Calculated properties

* ScTi2N3 in Immm, dilute Y solute: r2SCAN meta-GGA solution energy of Y -1.74 eV, enthalpy of solution of Y at saturation 1.14 eV, volume change per Y solute atom 10.0 Å3
* ScTi3N4 in Cmmm, Y at infinite dilution: r2SCAN meta-GGA solution energy of Y -1.85 eV, enthalpy of solution of Y at saturation 1.04 eV, volume change per Y solute atom 9.6 Å3